tetragonal neodymium oxytelluride (I4/mmm), n-type carriers by hybrid DFT (HSE06) → S (900 K, doping 1e+18 cm⁻³) -773 uV/K, S (900 K, doping 1e+19 cm⁻³) -575 uV/K, S (900 K, doping 1e+20 cm⁻³) -376 uV/K, S (900 K, doping 1e+21 cm⁻³) -170 uV/K
cubic Bi2Mg6NP (Fm-3m), n-type carriers by r2SCAN+SOC (remark: The undoped crystal's own electrons and holes change the coefficient by 10 μV/K or more up to 10¹⁸ per cm³ at 900 K, and the second set's often at heavier doping and lower temperature too. Those values hang on the gap, and on giving electrons and holes the same relaxation time. r2SCAN usually makes a gap too narrow. HSE06 gives these bands a gap of 0.61 eV) → S (900 K, doping 1e+18 cm⁻³) -290 uV/K, S (900 K, doping 1e+19 cm⁻³) -370 uV/K, S (900 K, doping 1e+20 cm⁻³) -201 uV/K
BaMg2(AsO4)2 (R-3), holes by r2SCAN+SOC → S (900 K, doping 1e+18 cm⁻³) 829 uV/K, S (900 K, doping 1e+19 cm⁻³) 631 uV/K, S (900 K, doping 1e+20 cm⁻³) 433 uV/K, S (900 K, doping 1e+21 cm⁻³) 237 uV/K
monoclinic O9Pb3Ti2Zr (Cm), n-type carriers by HSE06+SOC → S (900 K, doping 1e+18 cm⁻³) -726 uV/K, S (900 K, doping 1e+19 cm⁻³) -528 uV/K, S (900 K, doping 1e+20 cm⁻³) -331 uV/K